Computed values

TaBr3 adsorbed on Si-terminated TaSi2(10-12)
functional: detailed balance with unit sticking on RPBE//rev-vdW-DF2
remark: the same calculation in rev-vdW-DF2 missed its lab check on binding energies; the surface itself rearranges
desorption rate constant at 200 °C, log10(k/s⁻¹): -13.8
desorption rate constant at 300 °C, log10(k/s⁻¹): -8.1
desorption rate constant at 400 °C, log10(k/s⁻¹): -4.2

the aqueous reaction HOOCCOOH + Hf(OH)3(OHf(OH)3) → Hf(OH)3(OC(O)(C(O)(OH))) + Hf(OH)4, undissociated molecules at 1 mol/L in pure water, no explicit solvent
functional: LC-ωPBE-D3(BJ)/SMD//B3LYP-D4
remark: checked against only a few measurements
ΔG at 25 °C: -5.6 kJ mol⁻¹